Calculated properties

Crystal, Space group, Case, Theory, Remark, Result
orthorhombic CoKO2, Cmme, "+3% (001) biaxial strain, out-of-plane dimension fixed", PET-OMat-S+D3(BJ) (machine-learned potential), -, strain energy 16.31 meV/atom; mean in-plane stress σ_∥ (positive = tensile) 5.713 GPa
BaSrTi2O6, P4mm, -1.2% uniaxial strain along [100], rigid-ion Morse (force field), doubtful, strain energy 0.861 meV/atom; σ_uniaxial (tensile > 0) -1.857 GPa
cubic SnCsBr3, Pm-3m, +1.6% (001) biaxial strain, CHGNet 0.3.0 (machine-learned potential), -, strain energy 1.548 meV/atom; mean in-plane stress σ_∥ (positive = tensile) 0.367 GPa
trigonal ordered Hf0.5Zr0.5S2, P-3m1, -1.6% (0001) biaxial strain, LDA, -, strain energy 6.178 meV/atom; mean in-plane stress σ_∥ (positive = tensile) -2.935 GPa
VCrSe2, C2/m, -1.2% uniaxial strain along [010], PET-OMat-S (machine-learned potential), doubtful, strain energy 0.728 meV/atom; σ_uniaxial (tensile > 0) -1.095 GPa
trigonal SnSi2Ge3, P3m1, -1% strain applied along the [0001] axis, LDA, -, strain energy 1.035 meV/atom; σ_uniaxial (tensile > 0) -1.445 GPa
Te-I, -, +1.6% (0001) biaxial strain, rev-vdW-DF2, -, strain energy 1.678 meV/atom; mean in-plane stress σ_∥ (positive = tensile) 0.505 GPa
GaAlN2, P3m1, +3% biaxial strain in the (0001) plane, PBEsol, -, strain energy 25.32 meV/atom; mean in-plane stress σ_∥ (positive = tensile) 11.90 GPa